DFT results

Compound  Space group  Functional  Result
elpasolite K₂LiAlH₆  -  HSE  G_Hill 25.42 GPa; E_VRH 60.12 GPa; c11 50.75 GPa; c12 21.98 GPa; c44 37.21 GPa; Voigt-Reuss-Hill Poisson ratio ν_VRH 0.183
Pd7Cu2  C2/m  PET-OMAD-S (machine-learned potential)  G_Hill 50.16 GPa; E_VRH 137.8 GPa; Voigt-Reuss-Hill Poisson ratio ν_VRH 0.373; polycrystalline P-wave velocity 4.628 km s⁻¹; polycrystalline transverse sound velocity 2.081 km s⁻¹; θD from the mean sound velocity 290.7 K
Zr₃Fe₂Ir intermetallic  No. 123  PET-OMat-S (machine-learned potential)  G_Hill 52.28 GPa; E_VRH 141.0 GPa; c11 223.3 GPa; c12 119.5 GPa; c13 116.6 GPa; c33 241.4 GPa
copper gallium selenide CuGaSe₂  No. 121  GGA-PBEsol  G_Hill 10.41 GPa; E_VRH 27.81 GPa; c11 54.28 GPa; c12 44.48 GPa; c13 11.80 GPa; c33 33.52 GPa
Pd7Sn7Pb  Pm  PET-MAD-S 1.6 (machine-learned potential)  G_Hill 28.17 GPa; E_VRH 76.12 GPa; highest Γ-point phonon frequency of the simulation cell 200.9 cm⁻¹; alloy formation enthalpy from the P2/m parent compounds Pd₇Sn₈ and Pd₇Pb₈ 6.923 meV per atom; Voigt-Reuss-Hill Poisson ratio ν_VRH 0.351; polycrystalline P-wave velocity 3.568 km s⁻¹
scrutinyite (PbO₂)  -  GGA-PBEsol  G_Hill 41.50 GPa; E_VRH 110.7 GPa; Voigt-Reuss-Hill Poisson ratio ν_VRH 0.333; polycrystalline P-wave velocity 4.149 km s⁻¹; polycrystalline transverse sound velocity 2.075 km s⁻¹; θD from the mean sound velocity 289.4 K
Sc3RuCoAl3Ga  P-6  MACE-MPA-0 (machine-learned potential)  G_Hill 57.44 GPa; E_VRH 146.1 GPa; c11 184.8 GPa; c12 71.72 GPa; c13 79.73 GPa; c33 136.0 GPa
Ba₂Pd₆SiAs  No. 166  PET-MAD-S 1.6 (machine-learned potential)  G_Hill 24.95 GPa; E_VRH 68.94 GPa; c11 143.9 GPa; c12 76.48 GPa; c13 75.50 GPa; c33 130.5 GPa